Computed values

ZnSnO3 glass, reaction Sn-O + H2O → Sn-OH + H-O of one molecule with one Sn-O bond, at one 2.29 Å bond picked for a low product, with the attacked Sn bonded to 6 O, and the leaving O to 2 Zn and 2 Sn at angles of 97°, 102° and 133° to the bond, with the molecule beside it, before it reacts
functional: r²SCAN+rVV10
remark: a learned potential made the glass
distance from the attacked Sn to the leaving O: 2.21 Å
distance from the attacked Sn to the molecule's O: 2.50 Å
distance from the molecule's O to the transferred H: 0.99 Å
distance from the leaving O to the transferred H: 3.36 Å